Simulation summary

ScZr2N3 (P-3m1) by r²SCAN => formation energy from the elements -2.0 eV atom⁻¹
BaB2Te2S6 (P-1) by r2SCAN+rVV10 => formation energy from the elements -0.6 eV atom⁻¹